OFR2 run on trigonal RhCoCu2Al6 intermetallic [P3m1], neutral rhodium-on-aluminum antisite (next to 6 Al, 3 Co, 1 Cu and 1 Rh), vs. pure elements, 30 atoms/cell (remark: doubtful: it includes the strain energy of another functional's geometry) finished: E_form = 1.00 eV
PBEsol run on rhombohedral Ca3Ag2Al7 intermetallic [R-3m], neutral vacancy on the calcium sublattice (20-fold site), vs. pure elements, 48 atoms/cell finished: E_form = 3.02 eV
r2SCAN run on orthorhombic MnAu5Cu2 intermetallic [Pbam], neutral manganese-on-gold antisite (site 2 of 3), vs. pure elements, 32 atoms/cell finished: E_form = -0.38 eV
PBEsol+D3 run on orthorhombic B1 Ga1 P2 [Pmc2_1], neutral gallium interstitial, vs. pure elements, 32 atoms/cell (remark: doubtful: it includes the strain energy of another functional's geometry) finished: E_form = 3.21 eV
PBEsol run on orthorhombic lanthanum nickel oxide LaNiO3 [Imma], neutral vacancy on the lanthanum sublattice, vs. pure elements, 40 atoms/cell (remark: doubtful) finished: E_form = 10.09 eV
r²SCAN+rVV10 run on tetragonal chromium palladium telluride CrPd14Te [P4/mmm], neutral vacancy on the palladium sublattice (site 3 of 5), vs. pure elements, 32 atoms/cell finished: E_form = 1.66 eV
HSE06 run on hexagonal titanium aluminum antimonide Ti10Al3Sb3 [P-62m], neutral antimony-on-aluminum antisite, vs. pure elements, 32 atoms/cell (remark: doubtful: it includes the strain energy of another functional's geometry) finished: E_form = -0.68 eV
vdW-DF2 run on tetragonal ZrIrIn5 intermetallic [P4/mmm], neutral zirconium-on-indium antisite (12-fold site), vs. pure elements, 28 atoms/cell (remark: doubtful: it includes the strain energy of another functional's geometry) finished: E_form = -0.78 eV
r2SCAN run on orthorhombic indium gallium nitride In2Ga3N5 [Imm2], neutral vacancy on the gallium sublattice (site 2 of 2), vs. pure elements, 30 atoms/cell finished: E_form = 7.56 eV
LDA run on tetragonal HfPt6Ag intermetallic [P4/mmm], neutral vacancy on the hafnium sublattice, vs. pure elements, 32 atoms/cell (remark: doubtful: it includes the strain energy of another functional's geometry) finished: E_form = 7.10 eV
MACE-MPA-0 (machine-learned potential) run on CrAu3 [I4/mmm], neutral Cr vacancy, 32-atom cell, Au-rich finished: E_form = 0.45 eV
SG4 run on tetragonal HfRh2Ag intermetallic [P4/mmm], neutral hafnium-on-silver antisite, vs. pure elements, 32 atoms/cell (remark: doubtful: it includes the strain energy of another functional's geometry) finished: E_form = -2.12 eV